Calculated properties

* H-terminated Si(001)-(2×1), gain peak (mostly the antisymmetric stretch of H bonded to Ge and Si) in the infrared difference spectrum (after less before, reacting groups only, field normal to the surface, 20 cm-1 line width) of the step H* + H* → H2(g) (with both atoms from the first of two neighbouring top atoms that aren't dimerised (SiH-H and GeH-H); each site atom also has an outer H), A$_{cell}$ = 2.4 nm²: r²SCAN+rVV10 (remark: not checked against measurements; the product may have lower forms) ΔI$_{IR}$ gained per cell (equal-height single line) 8.8 km/mol
* step from cyclo[C(CH$_{3}$)(O)CHCHCHCH]* and O* (initial state) to cyclo[C(CH$_{3}$)(O)CHCCHCH]* and OH* (final state) on the Rh(100) facet: harmonic transition-state theory on RPBE//rev-vdW-DF2 log10 of the forward rate constant in s⁻¹ at 200 °C, per site at unit coverages -2.2, log10 of the forward rate constant in s⁻¹ at 300 °C, per site at unit coverages 0.4, log10 of the forward rate constant in s⁻¹ at 400 °C, per site at unit coverages 2.2, log₁₀(k_−1/s⁻¹), reverse step, per site with θ = 1 for each reacting adsorbate, T = 300 °C 3.8
* am-Ga$_{2}$O$_{3}$, O atom (bonded to 3 Ga at 1.86 to 1.91 Å), melt-quench model no. 7, without defects: r²SCAN with semicore states (remark: such values missed their lab check; a learned potential made the glass) C_Q(¹⁷O) 7.50 MHz
* TaC (tantalum carbide) (Fm$\bar{3}$m), fully relaxed (111)[11$\bar{2}$] shear deformation: r²SCAN (remark: past the first instability in r2SCAN) relative volume change at 35% shear strain 8.1 %, relative volume change at 38.5% shear strain 9.7 %, relative volume change at 42% shear strain 11.5 %, relative volume change at 45.5% shear strain 13.4 %, relative volume change at 49% shear strain 15.6 %, relative volume change at 52.5% shear strain 17.9 %